DFT results

optB88-vdW run on Zn2SbTi3O8 (space group R-3m, no. 166), (10-10) in-plane biaxial strain of +2% finished: density of states within about 0.4 eV of the Fermi level = 0.372 states/eV per atom
r2SCAN run on NbRhPtPd (space group P4mm, no. 99) finished: density of states within about 0.4 eV of the Fermi level = 0.827 states/eV per atom
rVV10 run on ordered ZrSe1.2Te0.8 (space group P-3m1, no. 164), (0001) in-plane biaxial strain of +0.5% finished: density of states within about 0.4 eV of the Fermi level = 0.300 states/eV per atom, energy relative to the unstrained cell = 0.476 meV/atom, mean in-plane stress, positive in tension = 0.471 GPa
LDA run on Cu2Cr3TaS8 (space group R-3m, no. 166), UUD spin structure finished: density of states within about 0.4 eV of the Fermi level = 0.366 states/eV per atom, spin polarisation near the Fermi level = 12.53 %, largest spin moment on one atom = 2.364 μB, energy relative to the parallel start = 9.101 meV per Cr atom
HSE06+D3(BJ) run on TiTa2SnS8 (space group P2/m, no. 10), in the TiTa2VS8 lattice finished: density of states within about 0.4 eV of the Fermi level = 0.263 states/eV per atom
r2SCAN run on SiNi3Ge2 (space group P3m1, no. 156) finished: density of states within about 0.4 eV of the Fermi level = 0.417 states/eV per atom
HSE06 run on Ga (space group R-3m, no. 166), (0001) in-plane biaxial strain of -0.75% finished: density of states within about 0.4 eV of the Fermi level = 0.158 states/eV per atom
LDA run on BaCu4Se3 (space group Cmcm, no. 63), (100) in-plane biaxial strain of +1.5% finished: density of states within about 0.4 eV of the Fermi level = 0.083 states/eV per atom
r2SCAN run on ordered Sn1.5Si2.5C3 (space group R3m, no. 160) finished: density of states within about 0.4 eV of the Fermi level = 0.148 states/eV per atom
HISS run on La8Y2Sb2SeS3 (space group C2/m, no. 12) finished: density of states within about 0.4 eV of the Fermi level = 0.689 states/eV per atom
HSE12 run on Ba5SrLa2Sn8 (space group I4/mmm) finished: density of states within about 0.4 eV of the Fermi level = 0.408 states/eV per atom
PBEsol run on Hf3WSi2C6 (space group P3m1, no. 156) finished: density of states within about 0.4 eV of the Fermi level = 0.326 states/eV per atom
vdW-DF-cx run on Zn5Ir6Al (space group Immm, no. 71) finished: density of states within about 0.4 eV of the Fermi level = 0.718 states/eV per atom
rSCAN run on Zr6GeSb2 (space group P-62m, no. 189), ordered P-62m structure with 42% unlike-atom pairs finished: density of states within about 0.4 eV of the Fermi level = 0.553 states/eV per atom
r2SCAN run on Co5NiSn6 (space group Cmmm, no. 65) finished: density of states within about 0.4 eV of the Fermi level = 0.496 states/eV per atom, spin polarisation near the Fermi level = -25.77 %, largest spin moment on one atom = 1.171 μB
PBEsol run on Fe2Mo (space group P6_3/mmc, no. 194) (remark: doubtful: the average over energy may be far from the value at the Fermi level itself, and can even change the other way) finished: density of states within about 0.4 eV of the Fermi level = 1.230 states/eV per atom
HSE06 run on Zr3Bi2Sb (space group Cmcm, no. 63) finished: density of states within about 0.4 eV of the Fermi level = 0.449 states/eV per atom
PBEsol run on MoNi9As2 (space group P4/mmm, no. 123), in the MoNi9Sb2 lattice finished: density of states within about 0.4 eV of the Fermi level = 1.099 states/eV per atom, spin polarisation near the Fermi level = -1.76 %, largest spin moment on one atom = 0.203 μB
SG4 run on La4GeP2Se (space group P-1, no. 2) finished: density of states within about 0.4 eV of the Fermi level = 0.353 states/eV per atom
PBEsol run on Li3VSe4 (space group Imm2, no. 44) finished: density of states within about 0.4 eV of the Fermi level = 0.193 states/eV per atom, spin polarisation near the Fermi level = -15.54 %, largest spin moment on one atom = 0.581 μB
PBEsol run on YMnFeSi2 (space group F222, no. 22), ordered, space group F222 finished: density of states within about 0.4 eV of the Fermi level = 0.755 states/eV per atom, spin polarisation near the Fermi level = -35.76 %, largest spin moment on one atom = 1.922 μB, energy relative to the I-4m2 order = 13.10 meV/atom
r2SCAN+rVV10 run on Cr5B3 (space group I4/mcm, no. 140), (001)-plane biaxial strain: +1.5%, cell clamped out of plane finished: density of states within about 0.4 eV of the Fermi level = 0.790 states/eV per atom
r2SCAN run on InGeBi (space group Pnma, no. 62) (remark: doubtful) finished: density of states within about 0.4 eV of the Fermi level = 0.446 states/eV per atom
optPBE-vdW run on RuIrNi4Al2C (space group P4/mmm), +3.6% uniaxial strain along [110], other dimensions held finished: density of states within about 0.4 eV of the Fermi level = 0.668 states/eV per atom